Relaxed structures from a DFT study of a Ga vacancy near the interface of Al2O3 on Ga-terminated GaAs(001)

They can include metastable forms and reference structures, such as a clean host or a free molecule. Learned potentials proposed many of the starting structures, and made any amorphous part.

A periodic cell (Al112As96Ga111H4O190, charge -3), relaxed in HSE06:
513
Lattice="11.3358 11.3358 0 -11.3358 11.3358 0 -0.0466 0.1965 31.2178" pbc="T T T"
Ga -2.678 8.694 0.147
O 1.701 4.054 0.207
Ga 8.658 8.692 0.159
Ga -8.778 8.829 0.215
Ga 2.561 8.818 0.218
Ga -3.187 14.085 0.24
O 1.705 15.405 0.242
Ga 0.13 11.249 0.313
Ga -11.208 11.258 0.317
Ga 8.153 14.091 0.268
Ga -5.546 16.846 0.298
Ga 5.79 16.854 0.339
Ga -6.094 11.813 0.456
Ga 5.25 11.808 0.486
Ga 2.853 2.901 0.945
Ga 2.851 14.239 0.971
As -1.521 4.296 1.382
As -1.532 15.626 1.376
As 1.252 7.149 1.465
As -4.266 7.272 1.496
As 7.062 7.261 1.484
As 1.251 18.491 1.461
As -1.447 10.048 1.733
As -7.243 10.061 1.69
As 4.092 10.05 1.698
As 9.892 10.05 1.738
As 4.359 4.44 1.929
As -9.991 12.67 1.915
As 1.338 12.663 1.918
As -4.388 12.796 1.853
As 6.954 12.797 1.875
As 4.358 15.776 1.954
Ga -2.868 5.742 2.924
Ga -2.875 17.075 2.92
Ga -0.112 2.968 2.99
Ga 2.693 5.844 3.03
Ga -5.728 8.618 3.001
Ga 5.61 8.607 3.001
Ga -0.12 14.303 2.986
Ga 2.687 17.19 3.033
Ga -0.039 8.53 3.053
Ga -0.036 19.868 3.055
Ga -2.893 11.384 3.182
Ga 8.451 11.381 3.193
Ga 2.79 11.345 3.303
Ga -8.543 11.35 3.301
Ga -5.643 14.304 3.316
Ga 5.697 14.304 3.332
As 1.334 4.351 4.447
As -1.477 7.122 4.448
As 1.328 15.689 4.441
As -1.48 18.457 4.442
As -1.485 1.562 4.502
As -7.171 7.233 4.455
As 4.167 7.224 4.456
As -4.333 9.964 4.528
As 7.005 9.957 4.527
As -1.494 12.897 4.498
As -4.195 4.432 4.565
As 1.328 9.916 4.582
As -7.125 12.848 4.614
As 4.211 12.844 4.614
As -4.202 15.763 4.56
As 1.332 21.257 4.583
Ga -0.066 0.102 5.919
Ga 2.744 2.951 5.947
Ga -0.054 5.749 5.917
Ga -5.736 5.809 5.894
Ga 5.599 5.803 5.9
Ga -2.883 8.539 5.913
Ga 8.458 8.539 5.916
Ga -0.073 11.434 5.911
Ga 2.745 14.291 5.935
Ga -0.056 17.089 5.913
Ga -2.851 2.953 5.982
Ga -8.539 8.58 5.988
Ga 2.796 8.574 5.985
Ga -5.7 11.417 5.993
Ga 5.64 11.416 5.99
Ga -2.858 14.288 5.981
As 4.203 4.366 7.326
As -1.473 9.995 7.319
As 9.866 9.999 7.32
As 1.353 12.836 7.338
As 4.204 15.705 7.316
As 1.352 1.501 7.356
As -1.437 4.349 7.382
As -4.315 7.173 7.356
As 1.366 7.153 7.361
As 7.022 7.172 7.356
As -7.132 10.01 7.388
As 4.207 10.006 7.379
As -4.283 12.862 7.373
As 7.059 12.86 7.368
As -1.441 15.688 7.377
As 1.363 18.494 7.359
Ga -0.053 2.91 8.805
Ga -2.891 5.748 8.785
Ga 2.801 5.761 8.786
Ga -5.707 8.597 8.802
Ga -0.044 8.6 8.778
Ga 5.636 8.605 8.8
Ga -8.556 11.426 8.807
Ga -2.862 11.417 8.767
Ga 2.786 11.433 8.784
Ga 8.487 11.428 8.771
Ga -0.043 14.25 8.781
Ga -5.73 14.277 8.784
Ga 5.615 14.284 8.769
Ga -2.884 17.094 8.789
Ga 2.807 17.105 8.774
Ga -0.037 19.949 8.785
As 1.39 15.671 10.146
As 1.392 4.329 10.165
As -7.137 7.197 10.206
As -1.47 7.178 10.18
As 4.205 7.199 10.201
As -9.959 10.011 10.236
As -4.275 10.023 10.182
As 1.381 10.012 10.213
As 7.072 10.026 10.175
As -7.129 12.848 10.198
As -1.447 12.818 10.194
As 4.218 12.845 10.178
As 9.883 12.817 10.22
As -4.297 15.677 10.21
As 7.038 15.671 10.212
As -1.476 18.535 10.181
Ga -0.003 17.12 11.55
Ga 2.753 2.903 11.622
Ga -0.028 5.743 11.573
Ga -5.705 5.793 11.623
Ga 5.64 5.806 11.627
Ga -2.879 8.599 11.616
Ga 8.483 8.645 11.642
Ga -5.699 11.416 11.619
Ga 5.679 11.447 11.604
Ga -2.887 14.211 11.619
Ga 2.781 14.26 11.578
Ga -0.019 0.105 11.703
Ga -8.535 8.595 11.7
Ga 2.804 8.605 11.674
Ga -0.021 11.437 11.656
Ga 8.435 14.212 11.651
As 4.185 4.361 12.945
As -1.411 15.668 12.916
As -1.389 4.278 12.962
As 1.364 7.137 13.026
As -4.317 7.246 13.047
As 7.022 7.271 13.042
As -1.424 9.971 13.044
As 4.285 10.049 13.029
As 4.174 15.686 12.958
As 1.343 18.48 13.05
As 1.399 1.532 13.107
As -7.095 10.055 13.07
As -4.285 12.796 13.067
As 7.041 12.794 13.111
As 1.4 12.879 13.052
As -1.427 21.33 13.086
Ga -2.826 5.728 14.25
Ga -2.788 17.137 14.265
Ga 2.804 5.719 14.445
Ga 2.911 11.502 14.44
Ga -5.784 14.279 14.366
Ga -0.028 14.347 14.447
Ga 5.539 14.292 14.4
Ga 2.802 17.064 14.444
Ga 0.002 8.57 14.496
Ga -2.867 11.312 14.49
Ga -0.118 2.865 14.576
Ga -5.767 8.622 14.575
Ga 5.61 8.657 14.598
Ga -8.531 11.415 14.571
Ga 8.592 11.449 14.585
Ga 0.104 20.025 14.561
As -4.289 4.405 15.607
As -4.307 15.803 15.554
As -1.438 7.013 15.822
As 1.606 9.956 15.775
As -1.435 12.839 15.792
As -1.444 18.438 15.818
As 1.413 4.332 15.916
As 4.052 7.232 15.867
As -7.133 13.005 15.917
As 4.055 18.541 15.884
As -9.985 10.166 15.991
As 4.139 12.991 15.982
As 1.369 15.691 15.969
As -4.208 9.943 16.069
As 7.153 9.989 16.057
As 10.085 12.652 16.07
Ga 8.354 14.128 16.833
Ga -3.083 14.259 16.887
Ga -5.671 5.803 17.013
Ga 5.683 5.876 17.029
Ga 0.247 11.525 16.97
Ga 5.851 11.728 17.209
Ga -5.464 11.77 17.179
Ga 0.236 5.94 17.341
Ga -3.075 7.995 17.32
Ga 0.176 17.388 17.365
Ga -3.062 19.417 17.356
Ga 2.554 2.825 17.542
Ga 2.665 20.003 17.547
Ga 2.396 14.071 17.587
Ga 2.684 8.563 17.677
O -4.566 7.079 17.942
O 0.944 7.672 17.913
O -4.283 13.13 17.882
O 6.99 13.12 17.866
O 6.721 7.205 17.959
H 5.031 16.104 18.027
H -6.237 16.169 18.046
O 0.924 19.045 17.953
O -9.591 12.697 18.099
O 1.31 12.571 18.182
O -2.586 3.637 18.439
O -0.143 10.401 18.43
O -2.602 15.044 18.462
O -6.864 8.312 18.591
O 4.344 8.382 18.657
O -6.396 11.215 18.672
O 4.813 11.21 18.675
Al -0.199 8.69 18.81
O -0.033 21.824 18.762
O -0.045 5.047 18.938
O -1.877 8.001 18.863
O -0.063 16.421 18.935
O -1.86 19.426 18.873
Al -0.154 20.143 18.871
O 2.921 3.99 18.981
O -8.766 9.944 19.019
O 2.841 15.222 18.992
Al -9.881 11.34 19.099
O 2.343 9.985 19.206
Al 7.562 13.802 19.442
Al -5.464 7.564 19.498
Al 5.87 7.632 19.549
Al 1.143 11.288 19.542
Al -3.752 13.789 19.492
Al -1.281 3.829 19.688
Al -7.129 9.701 19.686
Al -1.288 15.222 19.689
Al 4.041 9.75 19.779
Al 1.407 4.672 20.142
Al -6.07 12.122 20.101
Al 5.237 12.126 20.074
O -4.927 15.126 20.074
O 6.396 15.118 20.064
Al -6.924 15.37 20.084
Al 4.398 15.395 20.067
Al 1.396 16.087 20.128
O 4.937 17.35 20.233
O 4.988 6.082 20.273
O 1.915 6.561 20.296
O -4.361 12.103 20.33
O 6.935 12.075 20.302
O -2.162 13.629 20.294
O 1.888 17.923 20.308
O 0.337 3.094 20.355
O -3.973 6.895 20.413
O -5.209 9.298 20.421
O 9.059 13.697 20.391
O 0.359 14.511 20.357
O -3.926 18.282 20.409
O 6.091 9.299 20.479
Al -2.431 7.674 20.577
O 0.003 8.57 20.589
Al -2.403 19.119 20.587
O -6.949 13.551 20.679
O 4.367 13.561 20.671
O -0.022 19.921 20.668
Al -4.094 5.183 20.814
O -0.413 11.262 20.785
O -9.394 12.079 20.823
Al -4.103 16.569 20.801
O -2.281 4.912 20.873
O -2.299 16.218 20.877
Al 3.496 6.699 21.039
O 1.867 12.223 21.002
Al 3.488 18.046 21.007
O -7.455 8.438 21.111
O -2.573 9.357 21.111
O 8.792 9.47 21.121
O 3.822 8.466 21.154
Al -3.978 10.494 21.191
Al 7.33 10.528 21.237
O -6.971 10.986 21.161
O 4.306 11.023 21.165
O 10.904 11.538 21.181
O 3.11 4.62 21.282
Al -1.583 12.443 21.344
O 3.073 15.963 21.269
Al 0.605 7.036 21.396
Al 0.585 18.402 21.429
Al 0.739 1.832 21.521
Al 9.581 12.585 21.533
O 0.311 5.274 21.646
Al -0.906 9.775 21.586
Al -0.852 21.242 21.572
Al -7.969 12.482 21.744
Al 0.904 13.543 21.67
O 0.295 16.632 21.669
Al 3.417 12.498 21.784
O -1.441 7.13 22.065
O -1.49 18.468 22.074
Al -6.32 9.303 22.202
Al 5.025 9.252 22.24
O -2.746 11.567 22.236
O 8.43 11.64 22.32
Al -1.332 5.245 22.392
Al -1.365 16.615 22.389
O -4.619 5.214 22.524
O -4.601 16.53 22.52
O -0.568 13.178 22.617
O -0.66 2.035 22.715
O 2.089 2.583 22.716
O -4.847 10.323 22.839
O 2.134 14.091 22.839
O 3.59 6.599 22.888
O 6.441 10.303 22.885
O 3.533 17.894 22.892
Al 2.939 4.253 22.973
O 1.059 7.675 23.004
O -5.315 7.885 23.033
O 6.037 7.859 23.047
Al 2.951 15.816 23.02
O 1.044 19.005 23.042
Al -5.974 6.206 23.308
Al 5.361 6.176 23.296
O -0.588 9.67 23.33
O -4.669 13.428 23.253
O 6.616 13.481 23.307
O -2.331 15.189 23.327
O -0.638 20.97 23.349
O -2.386 3.921 23.407
O -7.377 12.161 23.416
O 3.955 12.189 23.45
Al -4.12 15.118 23.488
Al 7.166 15.162 23.535
O -7.636 9.396 23.569
O 3.71 9.409 23.597
O -6.754 15.667 23.593
O 4.597 15.715 23.622
Al -3.68 11.672 23.743
Al -0.668 7.607 23.804
Al 2.666 7.9 23.751
Al 7.585 11.688 23.833
Al -0.714 18.979 23.801
Al 2.64 19.246 23.786
O -0.687 5.815 24.032
Al -1.509 13.787 23.987
O -0.733 17.176 24.035
Al -1.58 2.518 24.1
Al -4.219 8.869 24.075
Al 7.104 8.868 24.096
O -9.908 11.964 24.23
Al -6.026 12.927 24.233
O 1.466 12.017 24.283
Al 5.275 12.978 24.284
Al -8.289 10.879 24.408
Al 3.055 10.89 24.441
Al 1.432 2.495 24.521
O 1.991 4.341 24.491
Al 0.367 10.655 24.477
Al 0.338 21.947 24.474
O -3.104 10.184 24.579
O 8.183 10.204 24.645
Al 1.512 13.907 24.605
O 2.01 15.782 24.564
O -2.583 7.799 24.694
O -2.603 19.157 24.702
O -2.588 12.725 24.836
O 8.689 12.75 24.906
O 1.75 9.689 25.021
O -0.201 14.42 24.957
O 1.747 21.005 25.009
O -0.233 3.065 25.063
O 5.281 6.246 25.058
O -6.077 6.297 25.069
O -4.548 15.52 25.14
O -4.934 11.824 25.195
O 6.349 11.852 25.243
O 6.752 15.553 25.193
Al -0.499 4.8 25.409
O 2.313 7.151 25.427
Al -6.362 15.759 25.363
Al 4.949 15.806 25.399
Al -0.491 16.14 25.385
Al -1.862 9.363 25.488
O -6.674 13.953 25.486
O 4.605 13.996 25.523
O 2.312 18.514 25.475
Al -1.889 20.71 25.511
O -0.323 8.158 25.559
O 6.065 8.94 25.628
O -5.243 8.954 25.616
O -0.345 19.502 25.58
O -0.745 10.763 25.824
O -0.758 22.102 25.833
Al 2.222 5.412 25.925
O -7.377 11.374 25.894
O 3.943 11.385 25.938
Al 2.216 16.797 26.012
Al 1.334 8.433 26.198
Al 1.309 19.787 26.219
O 1.981 2.248 26.311
O -1.976 5.124 26.345
Al -5.51 7.335 26.33
Al 5.824 7.305 26.313
Al -5.718 10.524 26.339
O -1.968 16.453 26.331
Al 5.603 10.509 26.366
Al -3.569 12.481 26.396
O 1.988 13.63 26.377
Al -2.402 7.094 26.491
Al 7.733 12.496 26.456
Al -7.677 13.043 26.546
Al -2.398 18.427 26.495
O 3.721 4.839 26.606
Al 3.657 13.048 26.601
Al -3.778 4.575 26.729
O 0.626 5.223 26.709
Al -3.761 15.893 26.685
O 3.727 16.222 26.661
O 0.597 16.564 26.733
O -4.027 6.506 26.82
O -4.022 17.824 26.805
O -3.436 14.107 27.032
O -2.465 8.906 27.094
O 7.873 14.124 27.085
O -2.481 20.235 27.115
Al -0.826 11.066 27.548
O -6.739 7.241 27.592
O 4.583 7.214 27.562
Al 10.495 11.077 27.557
O -4.686 11.491 27.595
O 6.635 11.483 27.63
Al 0.825 2.295 27.712
O 2.063 8.99 27.738
O 2.054 20.349 27.746
O -6.536 9.845 27.822
O 4.799 9.826 27.848
O -2.29 12.003 27.793
O 9.031 12.011 27.822
Al 0.832 13.618 27.771
O -5.308 15.849 27.786
O 6.026 15.874 27.834
O -0.693 3.163 27.998
O -1.414 6.907 27.985
O -10.684 11.892 28.014
O 0.669 11.876 28.02
O -0.684 14.484 27.99
O -1.417 18.237 27.993
Al -0.965 5.166 28.093
Al -0.952 16.498 28.08
Al 4.489 5.515 28.223
O -7.022 13.009 28.164
O 4.324 13.005 28.21
Al 4.495 16.885 28.274
Al -2.348 2.664 28.448
Al 3.721 8.519 28.375
Al -7.617 8.552 28.374
Al -2.346 13.987 28.416
O -0.346 9.69 28.516
O -0.355 21.034 28.519
Al -6.517 11.328 28.729
O -2.723 15.837 28.743
O -2.724 4.522 28.771
Al -1.692 8.535 28.751
Al 4.826 11.311 28.757
Al -1.694 19.869 28.759
Al 1.405 10.337 28.901
Al -9.94 10.359 28.899
O 1.834 2.832 29.057
O 3.055 5.332 29.127
O 1.838 14.156 29.115
Al -3.661 11.45 29.191
Al 7.677 11.451 29.224
O 3.042 16.687 29.152
Al -4.398 4.88 29.307
O -8.336 11.293 29.254
O 3.006 11.28 29.275
Al -4.399 16.198 29.265
Al 3.115 13.037 29.524
Al -8.228 13.053 29.481
O 0.095 5.352 29.558
O 0.09 16.672 29.567
O 5.687 6.045 29.708
O -2.935 9.838 29.706
O 8.401 9.841 29.725
Al 1.698 4.555 29.753
O -5.652 6.061 29.751
Al 1.698 15.894 29.787
O -3.061 13.177 29.866
O 8.275 13.186 29.895
O -7.842 8.484 30.05
O 3.487 8.459 30.051
O 5.99 11.45 30.085
O -5.35 11.458 30.054
H -0.572 0.978 30.413
H -0.567 12.306 30.408
O -1.564 7.718 30.457
O -1.564 19.054 30.463
O 1.167 10.14 30.691
O 1.167 21.491 30.689
O -4.444 15.564 30.901
O 6.895 15.575 30.937
O -7.425 13.303 31.008
O 3.917 13.297 31.046
Ga -0.479 6.254 31.12
Ga -0.486 17.586 31.123
